1. CsCl-type CdTb: DFT-r2SCAN imaginary part of the interband dielectric function at 3 eV 11, imaginary part of the interband dielectric function at 5 eV 3.8
2. orthorhombic MnMg2O3 (space group Immm): r2SCAN+U bulk elastic modulus 164 GPa
3. orthorhombic AgLaSrSe3 (space group Pnma): r2SCAN+rVV10 shifted to the HSE06 gap refractive index at 589 nm for light polarized along a 2.75, refractive index along the b axis at 589 nm 2.79, refractive index n in the crystallographic c direction at λ = 589 nm 2.77
4. Rb3Hg2MnCl9 (space group P-3m1): r2SCAN+U+rVV10 maximum spin moment within an atomic sphere 4.43 μ_B